Computed values

## Co2Cu3NiAl6 (Pm), +4.5% uniaxial strain along [001]
r2SCAN results
average volume per atom: 12 Å³ per atom

## Ta2AlTiO8 (I-4, No. 82), on the lattice of YAlTa2O8
HSE06 results
computed band gap: 2.3 eV

## C8H12O4 (P-1, No. 2)
HSE06+D3 results
remark: doubtful
effective mass of electrons: 4.19 m0

## Pb2SnZnTe4 (P4/mmm)
PET-MAD-S 1.6 (machine-learned potential) results
lowest optical-branch frequency at the BZ center (negative for an imaginary mode): -100.7 cm⁻¹

## AlCrF6 (Fm-3m, No. 225)
r2SCAN results
effective mass of electrons: 1.62 m0

## Ni7Rh2 (Fmmm, No. 69)
PBEsol results
average DOS within approximately ±0.2 eV of the Fermi level: 1.457 states/eV per atom
spin polarization near the Fermi level: -54.08 %
largest single-site spin moment (m_max): 0.747 Bohr magnetons

## Mo3Nb2 (R-3m, No. 166)
HSE06 results
average volume per atom: 16 Å³ per atom

## ZnCl2 (zinc(II) chloride), atomically thin sheet
PBEsol results
computed Eg^dir: 4.632 eV

## Al4Ag3InCo2 (Amm2, No. 38)
HSE06 results
remark: doubtful: it includes the strain energy of another functional's geometry
formation energy per atom: -0.2 eV per atom

## Sn5SSe3Te (I4mm, No. 107), +1% uniaxial strain along [001]
HSE06 results
average volume per atom: 28 Å³ per atom

## Ga2In (I4/mmm, No. 139), +2% uniaxial strain along [100]
r2SCAN results
lattice constant c: 12.48 Å
ρ: 6.755 g/cc
mean nearest-neighbour (NN) spacing: 2.950 Å
shortest In–neighbor distance in the first coordination shell: 3.126 Å
maximum first-shell bond length around indium: 3.204 Å

## BaPbHgO2Br2 (Cm)
DD-r2SCANH results
computed Eg^dir: 4.725 eV